Simulation summary

Compound	Symmetry	Case	Theory	Shortest distance from Ge to the nearest Ge [Å]	Shortest distance from Ge to the nearest Cu [Å]	Shortest distance from Ge to the nearest Al [Å]	Shortest distance from Cu to the nearest Cu [Å]	Shortest distance from Cu to the nearest Al [Å]	Shortest distance from Al to the nearest Al [Å]
CuAl2	I4/mcm	randomly placed Ge atoms on Al sites, 2.9 per 100 lattice sites, or 4% of the Al sites	GGA-PBEsol	3.27	2.54	2.59	2.40	2.51	2.68